DFT results

OH adlayer on Si-terminated CoSi$_2$(111), 1.12 nm² cell by rev-vdW-DF2 (remark: not checked against measurements; the surface itself rearranges) => mean formation energy per adsorbate (13.5 per nm², against H2O(g) and H2(g)) -1.07 eV
an adlayer of SiCl on Si/Ti-terminated C54-TiSi2(131) (axes a < b < c), 1.11 nm² cell by rev-vdW-DF2 (remark: not checked against measurements) => mean formation energy per adsorbate (3.6 per nm², against SiH4(g), HCl(g) and H2(g)) -1.76 eV, mean formation energy per adsorbate (5.4 per nm², against SiH4(g), HCl(g) and H2(g)) -1.61 eV, mean formation energy per adsorbate (7.2 per nm², against SiH4(g), HCl(g) and H2(g)) -1.48 eV, mean formation energy per adsorbate (9.0 per nm², against SiH4(g), HCl(g) and H2(g)) -1.35 eV, mean formation energy per adsorbate (10.0 per nm², against SiH4(g), HCl(g) and H2(g)) -1.22 eV
overlayer of CHC on Si-terminated MnP-type RhSi(011) (axes b < a < c), 1.58 nm² cell by optB88-vdW//rev-vdW-DF2 (remark: not checked against measurements) => mean formation energy per adsorbate (0.6 per nm², against CH4(g) and H2(g)) 3.35 eV, mean formation energy per adsorbate (2.5 per nm², against CH4(g) and H2(g)) 3.32 eV, mean formation energy per adsorbate (3.2 per nm², against CH4(g) and H2(g)) 3.47 eV, mean formation energy per adsorbate (8.8 per nm², against CH4(g) and H2(g)) 3.81 eV, mean formation energy per adsorbate (10.1 per nm², against CH4(g) and H2(g)) 3.86 eV
CH$_3$O adsorbed on Mo(111), 1.2 nm² cell by RPBE//rev-vdW-DF2 (remark: the surface itself rearranges; a forced packing, past saturation) => mean formation energy per adsorbate (14.1 per nm², against CH4(g), H2O(g) and H2(g)) 1.92 eV
CH$_3$C adsorbed on Si-terminated tetragonal MoSi$_2$(112), 1.24 nm² cell by RPBE//rev-vdW-DF2 (remark: not checked against measurements; the surface itself rearranges) => mean formation energy per adsorbate (4.8 per nm², against CH4(g) and H2(g)) 2.24 eV, mean formation energy per adsorbate (5.6 per nm², against CH4(g) and H2(g)) 2.36 eV, mean formation energy per adsorbate (6.5 per nm², against CH4(g) and H2(g)) 2.46 eV, mean formation energy per adsorbate (7.3 per nm², against CH4(g) and H2(g)) 2.58 eV, mean formation energy per adsorbate (8.9 per nm², against CH4(g) and H2(g)) 2.92 eV
C$_2$H$_5$ adsorbed on Ru(10-11), 0.93 nm² cell by rev-vdW-DF2 => mean formation energy per adsorbate (7.6 per nm², against CH4(g) and H2(g)) 1.08 eV, mean formation energy per adsorbate (8.6 per nm², against CH4(g) and H2(g)) 1.32 eV, mean formation energy per adsorbate (9.7 per nm², against CH4(g) and H2(g)) 1.57 eV
layer of C adatoms on the (111) surface of Ir, 1.03 nm² cell by optB88-vdW//rev-vdW-DF2 (remark: a forced packing, past saturation) => mean formation energy per adsorbate (15.5 per nm², against CH4(g) and H2(g)) 3.27 eV
atomic Al adsorbed on Al/Co-terminated CoAl(110), 0.91 nm² cell by r2SCAN+rVV10//rev-vdW-DF2 (remark: not checked against measurements; the slab's lower magnetic state isn't used) => mean formation energy per adsorbate (14.3 per nm², against Al(s)) -0.54 eV, mean formation energy per adsorbate (15.4 per nm², against Al(s)) -0.47 eV
SiH adsorbed on W(110), 1.14 nm² cell by r2SCAN+rVV10//rev-vdW-DF2 => mean formation energy per adsorbate (0.9 per nm², against SiH4(g) and H2(g)) -1.90 eV, mean formation energy per adsorbate (2.6 per nm², against SiH4(g) and H2(g)) -1.92 eV, mean formation energy per adsorbate (5.3 per nm², against SiH4(g) and H2(g)) -1.93 eV, mean formation energy per adsorbate (7.9 per nm², against SiH4(g) and H2(g)) -1.90 eV, mean formation energy per adsorbate (10.5 per nm², against SiH4(g) and H2(g)) -1.70 eV, mean formation energy per adsorbate (12.3 per nm², against SiH4(g) and H2(g)) -1.45 eV
an adlayer of OH on Rh(111), 1.01 nm² cell by rev-vdW-DF2 => mean formation energy per adsorbate (1.0 per nm², against H2O(g) and H2(g)) -0.02 eV, mean formation energy per adsorbate (4.0 per nm², against H2O(g) and H2(g)) -0.07 eV, mean formation energy per adsorbate (7.9 per nm², against H2O(g) and H2(g)) -0.09 eV, mean formation energy per adsorbate (11.9 per nm², against H2O(g) and H2(g)) 0.03 eV, mean formation energy per adsorbate (13.9 per nm², against H2O(g) and H2(g)) 0.13 eV, mean formation energy per adsorbate (15.9 per nm², against H2O(g) and H2(g)) 0.18 eV
NH$_2$ adsorbate layer on the N termination of ε-TaN(10-11), 1.12 nm² cell by optB88-vdW//rev-vdW-DF2 (remark: not checked against measurements) => mean formation energy per adsorbate (0.9 per nm², against NH3(g) and H2(g)) -2.02 eV, mean formation energy per adsorbate (3.6 per nm², against NH3(g) and H2(g)) -1.98 eV, mean formation energy per adsorbate (7.1 per nm², against NH3(g) and H2(g)) -1.54 eV, mean formation energy per adsorbate (8.9 per nm², against NH3(g) and H2(g)) -1.29 eV, mean formation energy per adsorbate (9.8 per nm², against NH3(g) and H2(g)) -1.15 eV, mean formation energy per adsorbate (10.7 per nm², against NH3(g) and H2(g)) -1.00 eV
overlayer of SiH species on the NiSi(010) slab terminated by both Ni and Si atoms (bulk axes b < a < c), 1.16 nm² cell by r2SCAN+rVV10//rev-vdW-DF2 (remark: not checked against measurements) => mean formation energy per adsorbate (0.9 per nm², against SiH4(g) and H2(g)) -0.91 eV, mean formation energy per adsorbate (6.9 per nm², against SiH4(g) and H2(g)) -1.00 eV, mean formation energy per adsorbate (13.9 per nm², against SiH4(g) and H2(g)) -0.49 eV